{"compound": "WSi₂", "system": "[1-11]-oriented step edge on the (110) face, unreconstructed single-height step, C11b lattice, vicinal (4 3 -1) slab with 13.7 Å terraces, edge termination ranked second in PBEsol energy at midway μ, least coordinated atom Si (5 neighbours), off-stoichiometric with 1 extra Si atom per period", "method": "RPBE on rescaled PBEsol geometries", "remark": "such dipoles came out smaller than the few measured ones", "step dipole moment per period (positive if it lowers the work function) [D]": -0.536}
{"compound": "W", "space_group": "Im-3m, No. 229", "system": "[010]-oriented step edge on the (100) face, non-reconstructed (901) vicinal slab, 1 ML step height, 14.2 Å terrace width", "method": "GGA-PBEsol", "remark": "rough, as it depends on the slab's thickness; such dipoles came out smaller than the few measured ones", "step dipole moment per period (positive if it lowers the work function) [D]": 0.041}
{"compound": "Co", "space_group": "P6₃/mmc, No. 194", "system": "[0001]-oriented step edge on the (10-10) face, (4-1-30) vicinal slab, no reconstruction, step height 1 layer, terrace width 8.6 Å, short first interlayer spacing on the terrace, second-lowest-energy step-edge termination (PBEsol), minimum coordination number 5 at Co", "method": "LDA on rescaled PBEsol geometries", "remark": "such dipoles came out smaller than the few measured ones", "step dipole moment per period (positive if it lowers the work function) [D]": 0.323}
{"compound": "Pt", "space_group": "Fm-3m, No. 225", "system": "open step edge parallel to [11-2] between (111) terraces, non-reconstructed (465) vicinal slab, 1 ML step height, 13.8 Å terrace width", "method": "r²SCAN+rVV10 on rescaled PBEsol geometries", "remark": "run without spin, though a magnetic state lies lower; such dipoles came out smaller than the few measured ones", "step dipole moment per period (positive if it lowers the work function) [D]": 0.302}
{"compound": "Ni", "space_group": "Fm-3m, No. 225", "system": "[010]-oriented step edge on the (100) face, non-reconstructed (401) vicinal slab, 1 ML step height, 6.9 Å terrace width", "method": "RPBE on rescaled PBEsol geometries", "remark": "such dipoles came out smaller than the few measured ones", "step dipole moment per period (positive if it lowers the work function) [D]": 0.173}
{"compound": "Rh", "space_group": "Fm-3m, No. 225", "system": "[001]-oriented step edge on the (110) face, non-reconstructed (210) vicinal slab, 1 ML step height, 4.0 Å terrace width", "method": "RPBE on rescaled PBEsol geometries", "remark": "rough, as it depends on the slab's thickness; such dipoles came out smaller than the few measured ones", "step dipole moment per period (positive if it lowers the work function) [D]": -0.008}